SnAgMgSc [Pmmm, #47] / DFT (r2SCAN) / Im ε$_{inter}$ at ħω = 0.5 eV: 37 / Im ε$_{inter}$ at ħω = 0.75 eV: 23 / Im ε$_{inter}$ at ħω = 1 eV: 19 / Im ε$_{inter}$ at ħω = 1.25 eV: 16 / Im ε$_{inter}$ at ħω = 1.5 eV: 17 / Im ε$_{inter}$ at ħω = 2 eV: 18